* gaseous ZrCl3(OMe)⁻, doublet, anion of: trichloro(methoxo)zirconium: ωB97X-D3(BJ) Zr–Cl distance (center to ligand) 2.455 angstrom, d(Zr–O) 1.950 angstrom, minimum Cl-Zr-Cl angle 97 °, ∠(Cl–Zr–Cl)_max 136 °, smallest Cl–Zr–O bond angle 99 °, largest ∠Cl–Zr–O 137 °
* gaseous ZrCl3(NH2): PBE0-D3(BJ) d_Zr-Cl (central atom-ligand bond) 2.336 angstrom, d_Zr-N (central atom-ligand bond) 1.989 angstrom, q_IAO of the central Zr 1.34 e, Bader charge of the central Zr atom 2.40 e
* transition state for conversion of ZrCl4 and CH3OH into Zr(CH3O)Cl3 and HCl by homogeneous vapor-phase protonolysis, singlet-state reaction: ωB97X-D3(BJ) d(Zr–Cl) of the breaking bond 2.77 angstrom, Zr–Cl Mayer BO (bond being broken) 0.41, d(H–O) of the breaking bond 1.41 angstrom, H–O Mayer BO (bond being broken) 0.21, Zr-O distance (forming bond) 2.00 angstrom, MBO of the forming Zr–O bond 0.75
* gaseous ZrCl3⁺, singlet, cation of: zirconium trichloride: ωB97X-D3(BJ) Zr–Cl distance (center to ligand) 2.249 angstrom, Cl–Zr–Cl angle 110 °
* gaseous ZrCl4⁻, doublet, anion of: zirconium tetrachloride: ωB97X-D3(BJ) Zr–Cl distance (center to ligand) 2.422 angstrom, minimum Cl-Zr-Cl angle 100 °, ∠(Cl–Zr–Cl)_max 130 °
* gaseous ZrCl(NH2)3: PBE0-D3(BJ) d_Zr-Cl (central atom-ligand bond) 2.391 angstrom, d_Zr-N (central atom-ligand bond) 2.024 angstrom, q_IAO of the central Zr 1.46 e, Bader charge of the central Zr atom 2.45 e
* gaseous ZrCl3(OiPr): PBE0-D3(BJ) d_Zr-Cl (central atom-ligand bond) 2.345 angstrom, d_Zr-O (central atom-ligand bond) 1.859 angstrom, q_IAO of the central Zr 1.36 e, Bader charge of the central Zr atom 2.45 e
* gaseous ZrCl3Br, name: bromotrichlorozirconium: ωB97X-D3(BJ) Zr–Cl distance (center to ligand) 2.311 angstrom, d(Zr–Br) 2.458 angstrom, Br–Zr–Cl interatomic angle 110 °, Cl–Zr–Cl angle 109 °
* gaseous ZrCl4(NHMe2)⁻, doublet, anion of: tetrachloro(dimethylamine)zirconium: ωB97X-D3(BJ) Zr–Cl distance (center to ligand) 2.466 angstrom, d(Zr–N) 2.451 angstrom, minimum Cl-Zr-Cl angle 94 °, ∠(Cl–Zr–Cl)_max 129 °, smallest Cl–Zr–N bond angle 80 °, largest ∠Cl–Zr–N 175 °
* gaseous ZrCl2(NEtMe), name: dichloro(ethylmethylamido)zirconium: ωB97X-D3(BJ) Zr–Cl distance (center to ligand) 2.357 angstrom, d(Zr–N) 1.999 angstrom, Cl–Zr–Cl angle 121 °, smallest Cl–Zr–N bond angle 118 °, largest ∠Cl–Zr–N 121 °